Computed values

rev-vdW-DF2 gives the transition state for diffusion of C into the Ni-terminated δ-Ni2Si(100) surface (axes b < a < c, 1.9 C atoms/nm², between its most stable site up to 2.15 Å deep and that 2.15 to 4.3 Å deep) (remark: the saddle leads to a state with a displaced host atom) a height of C relative to the top atomic plane of the clean surface of -2.52 Å, a closest carbon–silicon contact distance of 1.81 Å, a closest carbon–nickel contact distance of 1.83 Å and a Bader charge of the carbon atom of -1.30 e.